1. BaPd₂S₄ (001) surface (P2₁/m, monoclinic), outermost layer half a layer of Ba₂S₂, subsurface S: DFT-r2SCAN surface energy 0.61 J/m²
2. Pt₂NiGe (001) surface (Fmmm, orthorhombic), outermost layer half a layer of Pt, subsurface Ge: DFT-r2SCAN surface energy 1.94 J/m²
3. Cr3Ir (Pm-3n), (100) surface, ending in half a plane of Cr over Cr2Ir: DFT-r2SCAN surface energy 2.52 J/m²
4. CO2 (P42/mnm), (100) surface, ending in O over C: r2SCAN+rVV10 surface energy 0.14 J/m²
5. NiMn(SeO4)2 (P-3m1), (10-12) surface, ending in O over 2 O: r2SCAN+U surface energy 0.27 J/m²
6. PbS (100) surface (Pnma, orthorhombic), outermost layer S, subsurface Pb: r2SCAN+rVV10 surface energy 0.49 J/m²
7. BiSiTe₃ (10-17) surface (R-3, rhombohedral), outermost layer Te, subsurface Te (out of SiTe), Si (out of SiTe), BiTe and Te: r2SCAN+rVV10 surface energy 0.30 J/m²
8. K₂SrIn₇ (001) surface (Cmcm, orthorhombic), outermost layer K, subsurface In: DFT-r2SCAN surface energy 0.33 J/m²
9. NaCl-type YP (111) surface, outermost layer half a layer of P, subsurface Y: DFT-r2SCAN surface energy 2.04 J/m²
10. CaAl12O19 (P63mc), (10-10) surface, ending in Ca (out of CaAl6O2) over O, half a plane of O, Al6O2 (out of CaAl6O2) and 2 O: DFT-r2SCAN surface energy 1.88 J/m²
11. Sr₆CaSn(BO₃)₆ (31-42) surface (R-3, rhombohedral), outermost layer Sr (out of Sr₃B₃O₅), subsurface O, half a layer of O, half a layer of O, Sr₂B₃O₅ (out of Sr₃B₃O₅) and O: DFT-r2SCAN surface energy 1.11 J/m²
12. MoO₃ (110) surface (Pna2₁, orthorhombic), outermost layer half a layer of O, subsurface half a layer of O and Mo₂O₃: DFT-r2SCAN surface energy 0.31 J/m²